Simulation summary

K interstitial in a-Ta3N5, charge +1, mean over cells / PBEsol on r2SCAN geometries (remark: not checked against measurements; a learned potential made the glass; a lower path may be missing; the glass settles at the lowest site, which raises the barrier) / barrier to migrate 10 Å from its lowest site 5.38 eV
Os2Al3 [I4/mmm, No. 139], suspended 1.06 nm diameter [100]-oriented nanowire, 20 atoms per repeat, as Al12Os8, 300 K, current along the wire, by projection on atomic spheres / DFT (r2SCAN) (remark: magnetic here, unlike the bulk, perhaps spuriously; functionals differ widely on its moments) / share of the ballistic conductance (on the undercoordinated atoms) 93.0 %
wurtzite ZnO with S on 8.33% of the anion sites, stress-free, Zn48O44S4 cell, uniform polarization reversal through the layered hexagonal structure / r2SCAN+rVV10 / mean travel of the anions relative to the cations 1.279 Å / effective charge of an anion over its travel -1.98 e
bare hexagonal La2O3(0001), ordered monolayer of the carboxylic acid C11H5F17O2 (R-COOH → RCOO* + H*, R = 1H,1H,2H,2H-perfluorodecyl, H* on a surface anion), 2.99 molecules per nm², 2 per cell / rev-vdW-DF2 (remark: this kind of calculation missed its lab check; includes a rearrangement of the surface) / monolayer thickness (from the uncoated surface's top atom to the molecules', not counting H) 12.8 Å
Mo(110)-(2×1) with 0.5 ML of O in threefold hollow sites, W atom (bonded to 5 Cl, and to O of the surface) of intact adsorbed WCl5, coverage 0.89 per nm² / r2SCAN ΔSCF on r2SCAN+rVV10 geometries (remark: not checked against measurements; partly dissociated, with a bond stretched by over 18%; at best metastable, as a reacted form is lower; about the mean of a spin-split line; less sure for a transition metal in a compound) / initial-state part of the W 4f7/2 shift (relative to W bonded to 6 F in gaseous WF6, after adding the adsorbate-free surface's work function) -3.93 eV
β-ZrF4(100) bearing one additional ZrF4 unit, reaction Zr* + 4 F* + iPrOH(g) → ZrF3(OiPr)(g) + HF(g) at the added Zr atom (originally bonded to 6 F), 1.54 nm² cell / ωB97M-V//r2SCAN+rVV10 (remark: r2SCAN+rVV10 missed its lab check on which materials etch) / overall reaction energy per atom removed 2.37 eV
wurtzite Al0.67Sc0.33N(0001) capacitor with short-circuited Pt(111) electrodes, 8 cation planes thick, ordered alloy with zigzag chains of the rarer cation, fcc Pt strained to fit the film, abrupt single-domain model, polarized from bottom to top, with one added H atom in the layer of cation plane 7 from the bottom, one per 55 Å², neutral cell, planes counted from the interface that the polarization points away from / r2SCAN+rVV10 (remark: not checked against measurements) / defect-induced band shift relative to the Fermi level in cation plane 7 -0.64 eV / defect-induced band shift relative to the Fermi level in cation plane 8 -0.25 eV
F/NH-terminated β-Si3N4(0001) (6.0 F/nm², 6.0 NH/nm²), ligand transfer F* + SOCl2 → Cl* + SOFCl, which hands Cl to a top Si atom (originally bonded to 3 N and 1 F), 1.50 nm² cell / RPBE//r2SCAN+rVV10 (remark: not checked against measurements) / adsorption energy before reaction (negative if bound) 0.23 eV / reaction energy (from the separated reactants to the separated products) 0.71 eV / reaction energy (from the separated reactants to the adsorbed products, before desorption) 0.99 eV / desorption energy of the gaseous product -0.28 eV